| formula | system | theory | remark | nuclear quadrupole coupling constant C_Q of ²H [MHz] | quadrupolar asymmetry parameter η_Q |
|---|---|---|---|---|---|
| amorphous InGaZnO4 of low density (4.75 g/cm³) | H atom (neighbours Ga at 1.59 Å (which has 3 O); nearest O at 2.72 and 2.75 Å) at an O vacancy holding one H (charge -1; as H on metal; the missing O was bonded to 2 In, 1 Ga and 1 Zn; nearest metals Ga at 1.7 Å, Zn at 2.6 Å, In at 2.6 Å, In at 3.0 Å and Zn at 3.4 Å) | r2SCAN meta-GGA | such values missed their lab check, which had only other elements; a learned potential made the glass; it may ionize in a larger cell; metals trap two of the electrons, and in HSE06 such forms are almost never as stable as charge +1; includes a lasting rearrangement of the glass | 0.070 | 0.06 |
| amorphous oxide with a metal composition of In:Ga:Zn = 1:1:4 | H atom (neighbours Zn at 1.65 Å (which has 3 O), In at 2.04 Å (5 O); nearest O at 2.54 and 2.66 Å) at interstitial H (charge -1; as H on metal; nearest metals Zn at 1.7 Å, In at 2.0 Å, Zn at 2.4 Å, Zn at 3.1 Å and Ga at 3.3 Å) | HSE06 on r²SCAN geometries | such values missed their lab check, which had only other elements; a learned potential made the glass; usually not the lowest form at this charge | 0.055 | 0.41 |
| In2O3 in the amorphous state | H atom (of a hydroxyl; nearest O at 0.988 and 1.68 Å; its O has In at 2.12 Å (which has 6 O), In at 2.31 Å (6 O)) at interstitial H (charge -1; as a hydroxyl; nearest metals In at 2.6 Å, In at 2.6 Å, In at 2.8 Å, In at 2.9 Å and In at 3.0 Å) | LAK on r²SCAN geometries | such values missed their lab check, which had only other elements; a learned potential made the glass; it may ionize in a larger cell; metals trap two of the electrons, and in HSE06 such forms are almost never as stable as charge +1; includes a lasting rearrangement of the glass | 0.220 | 0.02 |
| amorphous In-Ga-Zn oxide (In:Ga:Zn = 3:1:1) | H atom (neighbours In at 1.86 Å (which has 5 O), In at 2.12 Å (5 O); nearest O at 2.46 and 2.62 Å) at interstitial H (charge -1; as H on metal; nearest metals In at 1.9 Å, In at 2.1 Å, In at 2.9 Å, In at 3.2 Å and In at 3.7 Å) | r2SCAN meta-GGA | such values missed their lab check, which had only other elements; a learned potential made the glass; usually not the lowest form at this charge; includes a lasting rearrangement of the glass | 0.033 | 0.66 |
| Ga-Zn-O in the amorphous phase (Ga:Zn at. ratio 5:1) | H atom (of a hydroxyl; nearest O at 1.004 and 1.61 Å; its O has Ga at 1.89 Å (which has 5 O), Ga at 1.90 Å (5 O)) at interstitial H (charge +1; as a hydroxyl; nearest metals Zn at 2.4 Å, Ga at 2.6 Å, Ga at 2.6 Å, Zn at 2.8 Å and Zn at 2.8 Å) | LAK on r²SCAN geometries | such values missed their lab check, which had only other elements; a learned potential made the glass | 0.176 | 0.12 |
| In-Zn-O in the amorphous phase (In:Zn at. ratio 5:1) | H atom (neighbours In at 1.98 Å (which has 4 O), In at 2.01 Å (5 O), In at 2.34 Å (5 O); nearest O at 2.52 and 2.62 Å; H at 2.29 Å) at an O vacancy holding two H (charge 0; as two H on metals; the missing O was bonded to 3 In; nearest metals In at 2.0 Å, In at 2.1 Å, In at 2.3 Å, In at 2.8 Å and In at 3.3 Å) | r2SCAN meta-GGA | such values missed their lab check, which had only other elements; a learned potential made the glass; the sign means little, as η is near 1 | -0.026 | 0.94 |
| In-Ga-O in the amorphous phase (In:Ga at. ratio 1:2) | H atom (of a hydroxyl; nearest O at 0.978 and 1.93 Å; its O has Ga at 2.09 Å (which has 5 O), In at 2.22 Å (6 O), Ga at 2.30 Å (5 O)) at interstitial H (charge -1; as a hydroxyl; nearest metals Ga at 2.5 Å, In at 2.6 Å, Ga at 2.6 Å, In at 2.8 Å and Ga at 2.9 Å) | HSE06 on r²SCAN geometries | such values missed their lab check, which had only other elements; a learned potential made the glass; metals trap two of the electrons, and in HSE06 such forms are almost never as stable as charge +1; includes a lasting rearrangement of the glass | 0.257 | 0.07 |
| amorphous oxide with a metal composition of In:Ga:Zn = 1:1:2 | H atom (neighbours In at 1.81 Å (which has 5 O), Zn at 1.94 Å (3 O); nearest O at 2.42 and 2.63 Å) at an O vacancy holding one H (charge -1; as H on metal; the missing O was bonded to 2 In and 2 Zn; nearest metals Zn at 1.6 Å, In at 1.9 Å, Zn at 2.3 Å, In at 2.8 Å and Zn at 3.5 Å) | HSE06 on r²SCAN geometries | such values missed their lab check, which had only other elements; a learned potential made the glass; metals trap two of the electrons, and in HSE06 such forms are almost never as stable as charge +1 | 0.058 | 0.10 |
| Ga-Zn-O in the amorphous phase (Ga:Zn at. ratio 1:5) | H atom (neighbours Ga at 1.66 Å (which has 3 O), Zn at 1.71 Å (3 O); nearest O at 2.68 and 2.71 Å) at an O vacancy holding two H (charge 0; as two H on metals; the missing O was bonded to 2 Ga and 1 Zn; nearest metals Ga at 1.7 Å, Zn at 1.9 Å, Ga at 2.9 Å, Zn at 3.4 Å and Zn at 3.6 Å) | r2SCAN meta-GGA | such values missed their lab check, which had only other elements; a learned potential made the glass; includes a lasting rearrangement of the glass | 0.058 | 0.61 |
| amorphous oxide with a metal composition of In:Ga:Zn = 2:1:1 | H atom (neighbours In at 1.85 Å (which has 4 O), In at 2.09 Å (5 O); nearest O at 2.94 and 2.97 Å) at an O vacancy holding two H (charge 0; as two H on metals; the missing O was bonded to 4 In; nearest metals In at 1.9 Å, In at 2.4 Å, In at 2.6 Å, In at 3.5 Å and In at 3.6 Å) | r2SCAN meta-GGA | such values missed their lab check, which had only other elements; a learned potential made the glass; includes a lasting rearrangement of the glass | 0.052 | 0.15 |
| amorphous oxide with a metal composition of In:Ga:Zn = 5:1:3 | H atom (neighbours Ga at 1.70 Å (which has 3 O), In at 2.39 Å (5 O); nearest O at 2.66 and 2.84 Å) at an O vacancy holding one H (charge +1; as H on metal; the missing O was bonded to 2 In, 1 Ga and 1 Zn; nearest metals Ga at 2.0 Å, In at 2.3 Å, In at 2.5 Å, Zn at 2.5 Å and In at 3.4 Å) | HSE06 on r²SCAN geometries | such values missed their lab check, which had only other elements; a learned potential made the glass | 0.045 | 0.21 |
| amorphous oxide with a metal composition of In:Ga:Zn = 1:3:2 | H atom (neighbours Ga at 1.81 Å (which has 4 O), In at 2.00 Å (5 O), In at 2.30 Å (5 O); nearest O at 2.40 and 2.40 Å) at an O vacancy holding two H (charge +2; as one H on metal and a hydroxyl; the missing O was bonded to 2 In and 1 Ga; nearest metals Ga at 1.9 Å, In at 2.1 Å, In at 2.2 Å, Ga at 3.2 Å and Ga at 3.2 Å) | HSE06 on r²SCAN geometries | such values missed their lab check, which had only other elements; a learned potential made the glass | -0.033 | 0.60 |
| In-Ga-O in the amorphous phase (In:Ga at. ratio 1:1) | H atom (neighbours Ga at 1.58 Å (which has 3 O), In at 2.02 Å (5 O); nearest O at 2.51 and 2.64 Å) at an O vacancy holding one H (charge -1; as H on metal; the missing O was bonded to 3 In and 1 Ga; nearest metals In at 2.0 Å, Ga at 2.1 Å, In at 2.2 Å, In at 2.4 Å and Ga at 3.2 Å) | HSE06 on r²SCAN geometries | such values missed their lab check, which had only other elements; a learned potential made the glass; it may ionize in a larger cell; metals trap two of the electrons, and in HSE06 such forms are almost never as stable as charge +1 | 0.096 | 0.06 |
| amorphous Ga-Zn oxide (Ga:Zn = 1:1) | H atom (neighbours Zn at 1.69 Å (which has 3 O), Ga at 1.73 Å (4 O); nearest O at 2.51 and 2.53 Å) at an O vacancy holding two H (charge 0; as two H on metals; the missing O was bonded to 2 Ga and 1 Zn; nearest metals Ga at 1.8 Å, Zn at 1.9 Å, Ga at 2.2 Å, Zn at 3.2 Å and Ga at 3.2 Å) | HSE06 on r²SCAN geometries | such values missed their lab check, which had only other elements; a learned potential made the glass | 0.085 | 0.06 |
| amorphous In-Ga-Zn oxide (In:Ga:Zn = 2:2:1) | H atom (of a hydroxyl; nearest O at 0.969 and 2.32 Å; its O has Zn at 1.99 Å (which has 4 O), In at 2.26 Å (6 O), In at 2.47 Å (4 O)) at interstitial H (charge -1; as a hydroxyl; nearest metals Zn at 2.2 Å, In at 2.5 Å, In at 2.6 Å, Ga at 2.7 Å and Zn at 2.7 Å) | HSE06 on r²SCAN geometries | such values missed their lab check, which had only other elements; a learned potential made the glass; metals trap two of the electrons, and in HSE06 such forms are almost never as stable as charge +1; includes a lasting rearrangement of the glass | 0.295 | 0.03 |
| amorphous oxide with a metal composition of In:Ga:Zn = 3:1:2 | H atom (of a hydroxyl; nearest O at 1.046 and 1.45 Å; its O has Zn at 1.94 Å (which has 4 O), In at 2.13 Å (6 O), In at 2.31 Å (5 O)) at interstitial H (charge +1; as a hydroxyl; nearest metals Zn at 2.3 Å, Zn at 2.4 Å, In at 2.6 Å, In at 2.6 Å and In at 2.8 Å) | r2SCAN meta-GGA | such values missed their lab check, which had only other elements; a learned potential made the glass | 0.105 | 0.07 |